Relaxed structures from a DFT study of the aqueous equilibrium [Au(NO3)(H2O)] ⇌ [Au(NO3)(OH)]⁻ + H⁺; ligand, in any protonation state: nitrate

They can include metastable forms and fragments. Learned potentials proposed many of the starting structures.

A dissolved species (1 Au, 1 H, 1 N and 4 O atoms, charge -1, singlet), relaxed in B3LYP-D4 in a continuum of water:
7
pbc="F F F"
Au 0.038 0.848 -0.637
O 0.108 -0.096 1.206
N -0.004 -1.386 1.299
O -0.156 -2.065 0.282
O 0.05 -1.867 2.432
O -0.013 1.809 -2.39
H -0.023 2.758 -2.191

A dissolved species with 12 outer waters (1 Au, 25 H, 1 N and 16 O atoms, charge -1, singlet), relaxed in B3LYP-D4 in a continuum of water:
43
pbc="F F F"
Au -0.485 0.954 -0.923
O -2.395 0.602 -0.216
N -3.083 -0.444 -0.586
O -2.608 -1.221 -1.414
O -4.186 -0.589 -0.07
O 1.403 1.344 -1.498
H 1.522 2.317 -1.418
O 1.454 4.1 -0.941
H 0.956 3.988 -0.09
H 2.31 4.473 -0.683
O 1.311 -2.339 0.063
H 1.804 -1.5 0.211
H 0.922 -2.256 -0.837
O -1.369 0.17 2.596
H -0.476 0.587 2.555
H -1.83 0.503 1.808
O 1.137 1.335 2.449
H 1.738 0.884 1.801
H 1.636 1.396 3.278
O -0.241 -3.974 3.872
H 0.634 -3.678 4.165
H -0.452 -3.399 3.092
O 1.696 -0.239 -3.608
H 1.623 0.453 -2.891
H 1.312 0.17 -4.398
O 0.083 -2.116 -2.442
H 0.621 -1.43 -2.916
H -0.742 -1.668 -2.183
O -0.893 -2.428 1.717
H -1.056 -1.508 2.031
H -0.104 -2.363 1.123
O 2.592 0.113 0.501
H 2.239 0.619 -0.295
H 3.557 0.184 0.466
O 0.075 3.697 1.394
H -0.878 3.504 1.251
H 0.45 2.874 1.781
O -2.676 3.216 1.004
H -3.132 3.213 1.859
H -2.812 2.319 0.648
O -0.448 -4.331 -4.003
H -0.935 -4.016 -4.779
H -0.274 -3.518 -3.472
